Calculated properties

transition-state theory on r²SCAN+rVV10 run on pristine W(110), MoOF4 adsorbed on a full inhibitor layer of bis(dimethylamino)dimethylsilane (bound by SiMe2(NMe2)2 → SiC4H12N* + C2H6N*; 1.3 per nm²), lateral cell area 1.48 nm², under 10 Pa of gas (remark: not checked against measurements; with estimated vibrations) finished: log10 of the equilibrium fractional coverage by the intact molecule at 400 °C, ignoring reactions = -1.8
transition-state theory on optB88-vdW//r²SCAN+rVV10 run on amorphous SiO2 with 4.1×10¹⁴ OH/cm², reaction O-H* + HfCl4 → O-HfCl3* + HCl at a full inhibitor layer of (dimethylamino)dimethyl(octyl)silane (bound by SiMe2(nOct)(NMe2) + H* → SiC10H23* + C2H7N; 2.8 per nm²), lateral cell area 1.45 nm², under 10 Pa of gas (remark: not checked against measurements; one patch of a glass that a learned potential made; the slab has a lower form; with estimated vibrations) finished: Arrhenius E_a of the reaction from the adsorbed state at 250 °C = 2.32 eV, lg(k/s⁻¹) for the reaction starting from the adsorbed state, 250 °C = -10.8, decadic logarithm of the reverse reaction rate constant, k in s⁻¹, at 250 °C = 12.0, log10 of the fraction of impinging molecules that react at 250 °C = -20.4
r²SCAN+rVV10 run on amorphous HfO2 with 6.7 OH per nm², tris(methylcyclopentadienyl)yttrium adsorbed on a full inhibitor layer of butanethiol (bound by BuSH + OH* → C4H9S* + H2O; 3.3 per nm²), less one molecule per cell,, 1.19 nm² cell (remark: not checked against measurements; one patch of a glass that a learned potential made) finished: adsorption energy for molecular (undissociated) adsorption, negative if favorable = -1.41 eV
optB88-vdW//r²SCAN+rVV10 run on pristine Mo(110), reaction Mo(cht)(CO)3 → Mo(cht)(CO)2* + CO* (Mo(cht)(CO)3 = tricarbonyl(cycloheptatriene)molybdenum) at a full inhibitor layer of aniline (bound by aniline → C6H6N* + ½ H2; 2.6 per nm²), cell footprint 1.54 nm² (remark: not checked against measurements) finished: ΔE_r for forming the adsorbed products from the non-interacting reactants = -0.36 eV
transition-state theory on optB88-vdW//r²SCAN+rVV10 run on pristine Cu(111), reaction C4H3S* + H2O → thiophene + OH* at a full inhibitor layer of thiophene (bound by thiophene → C4H3S* + ½ H2; 4.7 per nm²), lateral cell area 1.48 nm², under 10 Pa of gas (remark: r2SCAN+rVV10 missed its lab check on layers' densities and losses; a higher saddle may lie on the way; includes a rearrangement of the surface; other bonds change too; the reference surface relaxed to a lower form; the surface rearranged as it relaxed) finished: Arrhenius E_a of the reaction from the adsorbed state at 250 °C = 0.80 eV, lg(k/s⁻¹) for the reaction starting from the adsorbed state, 250 °C = 3.4
transition-state theory on optB88-vdW//r²SCAN+rVV10 run on pristine Ru(0001), reaction C5H14NSi* → CH2* + C4H12NSi* at a full inhibitor layer of (dimethylamino)trimethylsilane (bound by SiMe3(NMe2) → SiC5H14N* + ½ H2; 1.9 per nm²), cell footprint 1.57 nm² (remark: r2SCAN+rVV10 missed its lab check on layers' densities and losses; a lower path may exist; with estimated vibrations) finished: Arrhenius activation energy of the forward reaction at 250 °C = 0.29 eV, decadic logarithm of the rate constant for the forward step in s⁻¹ at 250 °C = 10.1, log10 of the one-way (forward) rate per site in s⁻¹ at 250 °C, with no reverse reaction = 10.1
transition-state theory on r²SCAN+rVV10 run on clean TiN (100) facet, reaction [C7H8N]* + Ru(tmm)(CO)3 → [C7H8N]Ru(tmm)(CO)2* + CO (Ru(tmm)(CO)3 = tricarbonyl(trimethylenemethane)ruthenium) at a full inhibitor layer of p-toluidine (bound by toluidine → C7H8N* + ½ H2; 5.6 per nm²), less one molecule per cell,, lateral cell area 1.78 nm², under 10 Pa of gas (remark: not checked against measurements; from a constrained structure, not a true saddle; its electronic state is in doubt; with estimated vibrations) finished: log10 of the prefactor of the reaction from the adsorbed state in s⁻¹ at 250 °C = 11.3, lg(k/s⁻¹) for the reaction starting from the adsorbed state, 250 °C = -77.0
transition-state theory on r²SCAN+rVV10 run on pristine Co(0001), reaction MoCl5 → MoCl4* + Cl* at a full inhibitor layer of ethanol (bound by EtOH → C2H5O* + ½ H2; 5.4 per nm²), lateral cell area 1.47 nm², under 10 Pa of gas (remark: not checked against measurements; a product has no bond to the surface, and might desorb; from a constrained structure, not a true saddle; the adsorbed precursor is ionized, so this holds only at about one per cell; the product can fall back, so it assumes a further step that takes 1 s; the top may be a constrained point on the way into the layer; with estimated vibrations) finished: log10 of the net rate per site in s⁻¹ at 250 °C, ignoring competing reactions = 1.5, log10 of the net rate per site in s⁻¹ at 400 °C, ignoring competing reactions = 0.8, log10 of the net rate per site in s⁻¹ at 550 °C, ignoring competing reactions = -1.5